1. CaIn2O4 (Fd-3m), -2.4% biaxial strain in the (001) plane: HSE theoretical smallest direct gap 3.573 eV, energy relative to the unstrained cell 6.580 meV/atom, mean in-plane stress, positive in tension -3.157 GPa; vs experimental value: unstrained CaIn2O4 (Pnma): band gap = 3.2 eV (powder, approximate, RuO2-loaded photocatalyst)
2. ZrAs2O6F2 (P-3m1), at 8 GPa: r²SCAN0 theoretical smallest direct gap 6.841 eV
3. LuAlCO (No. 186), on the lattice of ScAlCO: r²SCAN theoretical smallest direct gap 2.637 eV
4. Ga4AsPSb2 (I-4): GLLB-SC theoretical smallest direct gap 0.888 eV
5. titanite-type CaGe$_2$O$_5$ (No. 15), +1% biaxial strain in the (001) plane: r²SCAN theoretical smallest direct gap 3.378 eV
6. PbZnS$_2$ (No. 31), at 2 GPa: r²SCAN+rVV10 theoretical smallest direct gap 1.051 eV
7. Zn$_2$CdHgS$_3$Se (No. 6), +2.4% biaxial strain in the (001) plane, other dimensions held: GW (G₀W₀@HSE06) theoretical smallest direct gap 1.710 eV
8. Zn$_8$SeTe$_7$ (No. 156), -3% biaxial strain in the (10-10) plane: GLLB-SC theoretical smallest direct gap 1.186 eV